Calculated properties

r²SCAN gives N on Se's site in zinc-blende ZnSe (F-43m) (charge -1) an on-site force constant of N (in any direction) of 14.6 eV/Å².
r²SCAN predicts that the N_Sb defect in gallium antimonide GaSb (charge-neutral) has an on-site force constant of N (in any direction) of 9.2 eV/Å².